Q: What does DD-RSH-CAM with spin-orbit coupling give for BaGe$_{7}$N$_{10}$ [Pc]?
A: The theoretical DD-RSH-CAM minimum direct gap minus fundamental gap is 0.10 eV.

Task: estimate the DD-RSH-CAM with spin-orbit coupling result for sulvanite Cu$_{3}$NbTe$_{4}$.
Answer: theoretical DD-RSH-CAM minimum direct gap minus fundamental gap 0.59 eV

Q: What does DD-RSH-CAM with spin-orbit coupling give for InSiO$_{3}$ [P$\bar{3}$1m]?
A: The theoretical DD-RSH-CAM minimum direct gap minus fundamental gap is 0.19 eV.

Task: estimate the DD-RSH-CAM with spin-orbit coupling result for GaGeTe [R-3m].
Answer: theoretical DD-RSH-CAM minimum direct gap minus fundamental gap 0.07 eV

Q: What does DD-RSH-CAM with spin-orbit coupling give for alpha'-Sr$_{2}$SiO$_{4}$?
A: The theoretical DD-RSH-CAM minimum direct gap minus fundamental gap is 0.00 eV.

Q: What does DD-RSH-CAM give for LiSiB [P6$_{3}$mc]?
A: The theoretical DD-RSH-CAM minimum direct gap minus fundamental gap is 0.81 eV.

Q: What does DD-RSH-CAM with spin-orbit coupling give for langasite-type Ba$_{3}$Ga$_{3}$TaSi$_{2}$O$_{14}$?
A: The theoretical DD-RSH-CAM minimum direct gap minus fundamental gap is 0.11 eV.

Q: What does DD-RSH-CAM with spin-orbit coupling give for GaAl$_{2}$N$_{3}$ [Cmc2$_{1}$]?
A: The theoretical DD-RSH-CAM minimum direct gap minus fundamental gap is 0.00 eV.